r2SCAN+U predicts that FeLiO₆Pm₂ (R-3, rhombohedral) has a number of 5d electrons per promethium atom in filled states of 1.2, a centroid of the occupied Pm 5d PDOS (E_VBM = 0) of -2.65 eV, a number of 3d electrons per iron atom in filled states of 5.6, a centroid of the occupied Fe 3d PDOS (E_VBM = 0) of -5.46 eV, a number of 2p electrons per oxygen atom in filled states of 4.9 and a centroid of the occupied O 2p PDOS (E_VBM = 0) of -2.17 eV.
DFT-r2SCAN predicts that Th3Pt (Cmcm) has an average Bader volume of Th of 29.3 Å^3 and an average Bader volume of Pt of 27.7 Å^3.
DFT-r2SCAN gives Cs₄O₆Y₂ (C2/m, monoclinic) a mean atomic volume of 21.5 Å3/atom.
r2SCAN+rVV10 shifted to the HSE06 gap gives Br₂ClMgTl (P4/mmm, tetragonal) a refractive index in the long-wavelength limit of 1.99, a high-frequency relative permittivity of 3.95, a real part of the complex refractive index at 589 nm of 2.05, a static electronic birefringence of 0.008, an optical birefringence at 589 nm of 0.011 and an Abbe number (νd) of 24.
r2SCAN shifted to the HSE06 gap gives O₇Pa₂Pb (R-3m, rhombohedral) a calculated absorption onset energy minus bandgap of 0.59 eV, an optical absorption edge at 10 μm⁻¹ (direct transitions only) of 2.48 eV, an α_dir(589 nm) of 0.00 per μm and a maximum theoretical PV efficiency for a 0.5-micrometer-thick absorber (direct absorption only) of 9.4 %.
DFT-r2SCAN predicts that TaNbC (Pnma) has an optical dielectric constant (real part, 633 nm) of 5.0 and an ε2 at 633 nm of 23.
DFT-r2SCAN predicts that Y3ScAl8 (R3m) has a mean atomic volume of 19.7 Å3/atom.
DFT-HSE06 predicts that (C₂H₆OS)(CHBr₃) (Cc, monoclinic) has a calculated bandgap of 4.48 eV.
DFT-r2SCAN predicts that La₂Pd₃ScSn₄ (P-4m2, tetragonal) has an elastic constant C11 of 124 GPa, an elastic constant C12 of 57.8 GPa, an elastic constant C13 of 80.0 GPa, an elastic constant C33 of 121 GPa, an elastic constant C44 of 27.8 GPa and an elastic constant C66 of 34.8 GPa.
DFT-r2SCAN gives GeMgO₁₂S₃ (R3c, rhombohedral) a bulk/shear modulus ratio of 2.14, a compressional wave velocity of 6.50 km s⁻¹, a transverse elastic wave velocity vt of 3.49 km s⁻¹, an average elastic wave velocity vm of 3.89 km s⁻¹, a Debye temp. of 496 K and a minimum lattice thermal conductivity of 1.4 W m-1 K-1.
r2SCAN+rVV10 gives Cl₆Cs₂HgPd (I4/mmm, tetragonal) a convex hull distance ΔE_hull of 0.0 meV per atom, a cohesive energy of 2.94 eV atom⁻¹, a crystallographic density Dx of 4.51 g/cm3 and a formation energy with SOC of -1.482 eV atom⁻¹.
DFT-r2SCAN predicts that Sr4AgSn3 (Pmm2) has a net magnetization of 0.09 μB/atom.
DFT-r2SCAN predicts that MgP₆Sc₅ (C2/m, monoclinic) has an electronic density of states at the Fermi level N(EF) of 0.21 per eV per atom.
DFT-r2SCAN predicts that AuCuTa₂ (Pmm2, orthorhombic) has a plasma energy ħω_p of 4.28 eV, an rms electron group velocity at EF of 5.02 ×10⁵ m/s, a λ × ρ0 of 14.3 ×10⁻¹⁶ Ω m², a smallest intraband plasma frequency of 3.46 eV, a highest plasma frequency ωp in any direction of 4.86 eV and a resistivity–mean free path product along the best axis of 10.6 ×10⁻¹⁶ Ω m².
DFT-r2SCAN gives Ge₂Th₃ (P4/mbm, tetragonal) a number of 6d electrons per thorium atom in filled states of 2.9, a Th 6d-band center vs. EF (occupied states) of -1.67 eV, a number of 5f electrons per thorium atom in filled states of 0.4, a Th 5f-band center vs. EF (occupied states) of -1.27 eV, a number of 4s electrons per germanium atom in filled states of 1.3 and a Ge 4s-band center vs. EF (occupied states) of -8.25 eV.
DFT-r2SCAN predicts that CuNi (Pmma, orthorhombic) has an elastic constant C44 of 63.9 GPa, an elastic constant C55 of 61.4 GPa and an elastic constant C66 of 49.8 GPa.
DFT-r2SCAN gives Ga₂YZn₃ (C2/m, monoclinic) a σ_abs/V for a small spherical nanoparticle in water at λ = 400–700 nm of 10 μm²/μm³ and a σ_abs/V for a small spherical nanoparticle in water at λ = 700–1350 nm of 4.0 μm²/μm³.
r2SCAN+rVV10 gives Cd₄STe₃ (Pmm2, orthorhombic) a number of 3p electrons per sulfur atom in filled states of 5.2 and a centroid of the occupied S 3p PDOS (E_VBM = 0) of -2.79 eV.
r2SCAN+U predicts that Fe₂O₆Rh (P4₂/mnm, tetragonal) has a plasma energy ħω_p of 1.46 eV, an rms electron group velocity at EF of 2.12 ×10⁵ m/s, a λ × ρ0 of 52.2 ×10⁻¹⁶ Ω m², a smallest intraband plasma frequency of 1.06 eV, a highest plasma frequency ωp in any direction of 1.62 eV and a resistivity–mean free path product along the best axis of 43.2 ×10⁻¹⁶ Ω m².
DFT-r2SCAN predicts that Cd₂H₂O₆S (C2/c, monoclinic) has an energy spacing of the two uppermost valence bands of 0.00 eV.
DFT-r2SCAN predicts that La₂RuZn (P2₁/m, monoclinic) has a La 5d contribution to N(EF) in states per eV per La atom of 0.90, a La 4f contribution to N(EF) in states per eV per La atom of 0.083, a Ru 4d contribution to N(EF) in states per eV per Ru atom of 0.39 and a Zn 3d contribution to N(EF) in states per eV per Zn atom of 0.010.
DFT-r2SCAN gives Co₂Sn₂Th (P4/nmm, tetragonal) a shear modulus μ of 38.8 GPa, a Young modulus of 103 GPa, a Poisson's ratio σ of 0.33, a crystallographic density Dx of 9.79 g/cm3, a bulk modulus B of 104 GPa and an elastic anisotropy index Aᵁ of 0.17.
r2SCAN+rVV10 predicts that NaAlTe2 (I-42d) has an electron band mass of 0.28 m_0.
DFT-r2SCAN predicts that AuBF₅ (P4/n, tetragonal) has a magnitude of the spin contribution to the gold magnetic moment in the presence of SOC of 0.33 Bohr magnetons.
r2SCAN+SOC gives F₅SbZn (Cc, monoclinic) a spin splitting of the valence band of 0.00 meV, a conduction-band spin splitting of 7 meV and a conduction-band spin-splitting constant α of 0.18 eV Å.
DFT-HSE06 predicts that CsF₆HfIn (P312, trigonal) has a calculated lowest direct bandgap of 5.08 eV, a calculated band gap including spin-orbit coupling of 4.85 eV and a calculated minimum direct band gap with spin-orbit coupling of 5.06 eV.
DFT-r2SCAN gives BaCa2O3 (P-3m1) an energy spacing of the two uppermost valence bands of 0.06 eV.
DFT-r2SCAN predicts that Al₂Pt₂Sr (I4/mmm, tetragonal) has a magnitude of the Al quadrupole coupling constant of 1.22 MHz and a highest NQR transition frequency for Al of 0.365 MHz.
DFT-r2SCAN gives K₂NNaO₃ (I4cm, tetragonal) a nearest-neighbour bond length d(N–O) of 1.26 Å, a nearest-neighbour bond length d(Na–O) of 2.24 Å and a nearest-neighbour bond length d(K–O) of 2.65 Å.
r2SCAN+rVV10 gives C₈H₂₂I₄N₂Pb (P2₁/c, monoclinic) a convex hull distance ΔE_hull of 44 meV per atom, a cohesive energy of 3.86 eV atom⁻¹, a crystallographic density Dx of 2.97 g/cm3 and a formation energy with SOC of -0.291 eV atom⁻¹.
r2SCAN+rVV10 shifted to the HSE06 gap gives C12H8N6O2S2 (P-1) a refractive index in the long-wavelength limit of 2.07, a high-frequency relative permittivity of 4.29, a real part of the complex refractive index at 589 nm of 2.15, a static electronic birefringence of 0.647, an optical birefringence at 589 nm of 1.131 and an optical absorption edge at 1 μm⁻¹ (direct transitions only) of 1.45 eV.
r2SCAN+rVV10 predicts that As₂BK₂Na (C2/m, monoclinic) has an energy spacing of the two uppermost valence bands of 0.11 eV.